Computed values

Calculations on GeSi4C5 (121) [I-4, #82] with r2SCAN (remark: may be polar) yield a surface energy of 3.6 J m⁻².
With r2SCAN, we obtain for the (110) surface plane of rhenium ruthenium aluminum germanide (ReRu2Al3Ge2) [P4mm, #99] a surface energy of 1.9 J m⁻².
With r2SCAN+D4, we obtain for Hf2CCl2 (0001) [P-3m1, #164] a surface energy of 0.1 J m⁻².
With r2SCAN, we obtain for Cd2Mg6SeS7 (111) [I4/mmm, #139] a surface energy of 0.6 J m⁻².
With r2SCAN+rVV10, we obtain for Be2GeS4 (112) [I-4, #82] a surface energy of 0.8 J m⁻².
Calculations on SbOCl2 (010) [Fddd, #70] with r2SCAN+rVV10 yield a surface energy of 0.1 J m⁻².
With r2SCAN, we obtain for SnGe2O6 (310) [Pbcn, #60] a surface energy of 1.4 J m⁻².
Calculations on the (211) surface plane of Co-Zn-In-Ga compound CoZnInGa [P42nm, #102] (without spin polarization) with r2SCAN yield a surface energy of 1.3 J m⁻².
With r2SCAN+rVV10, we obtain for the (112) surface of HfTa4As5 [I41] a surface energy of 2.1 J m⁻².
Calculations on the (130) surface of Cu3Pt6SiB3S14 [P2221] with PBEsol yield a surface energy of 0.9 J m⁻².
Calculations on Al2GaZn4Au3Li10As10 (13-1) [C2, #5] with r2SCAN yield a surface energy of 0.5 J m⁻².
With r2SCAN, we obtain for the (121) surface plane of lutetium bismuth sulfide (LuBiS3) [Pnma, #62] a surface energy of 0.6 J m⁻².
With r2SCAN+rVV10, we obtain for the (11-20) surface of BeInAsTe [R3m] a surface energy of 0.6 J m⁻².
With r2SCAN, we obtain for the (0001) surface plane of Sc-Zr-Tc compound Sc3ZrTc8 [P3m1, #156] a surface energy of 2.4 J m⁻².
With r2SCAN, we obtain for the (110) surface plane of cesium manganese gallium fluoride (CsMnGaF7) [C2, #5] (remark: may be polar) a surface energy of 0.4 J m⁻².
With r2SCAN, we obtain for the (210) surface plane of palladium tin oxide (PdSn2O6) [P42/mnm, #136] (remark: may be polar) a surface energy of 1.6 J m⁻².
With r2SCAN+rVV10, we obtain for GeTe2O6 (011) [P21/c, #14] a surface energy of 0.7 J m⁻².
With r2SCAN+D4, we obtain for the (001) surface plane of copper zinc arsenide (Cu4Zn3As2) [I4/mmm, #139] a surface energy of 0.2 J m⁻².
With r2SCAN, we obtain for the (110) surface plane of Sr-Au-Sn compound SrAu2Sn2 [P4/nmm, #129] a surface energy of 0.7 J m⁻².
With PBEsol, we obtain for the (10-11) surface plane of Pt-Ga compound Pt2Ga3 [P63/mmc, #194] a surface energy of 1.2 J m⁻².
With r2SCAN+rVV10, we obtain for the (001) surface plane of silver bismuth titanium oxide (AgBiTi2O6) [Pmc21, #26] a surface energy of 1.3 J m⁻².
With r2SCAN, we obtain for the (112) surface plane of titanium tungsten boride (Ti2WB4) [Imm2, #44] a surface energy of 3.2 J m⁻².
With r2SCAN, we obtain for the (111) surface of Ag3Ge5P6 [I-43m] (remark: may be polar) a surface energy of 0.9 J m⁻².
Calculations on the (10-2) surface of MgZn5Be4S10 [Cm] with r2SCAN yield a surface energy of 0.6 J m⁻².